Computed values

Zr4Al2CN (space group P-3m1, no. 164), +2.4% biaxial strain in the (0001) plane by PBEsol => near-Fermi-level density of states (DOS, window half-width ≈ 0.2 eV) 0.318 states/eV per atom, strain energy 15.06 meV per atom, average in-plane normal stress (+ tensile, − compressive) 6.222 GPa
Fe-Co compound FeCo3 (space group Pmm2, no. 25), -0.5% biaxial strain in the (001) plane by TPSS => near-Fermi-level density of states (DOS, window half-width ≈ 0.2 eV) 1.038 states/eV per atom, Fermi velocity averaged over the Fermi surface 2.365 10⁵ m/s, spin polarization around the Fermi energy -63.78 %, largest single-site spin moment (m_max) 2.419 Bohr magnetons
zirconium niobium fluoride ZrNbF6 (space group Fm-3m, no. 225), +1% biaxial strain in the (111) plane, other dimensions held by PW91 => near-Fermi-level density of states (DOS, window half-width ≈ 0.2 eV) 1.101 states/eV per atom, strain energy 2.442 meV per atom, average in-plane normal stress (+ tensile, − compressive) 1.816 GPa
Ta4NbC5 (space group R-3m), -1% biaxial strain in the (0001) plane by PBE => near-Fermi-level density of states (DOS, window half-width ≈ 0.2 eV) 0.348 states/eV per atom, strain energy 4.369 meV per atom, average in-plane normal stress (+ tensile, − compressive) -6.261 GPa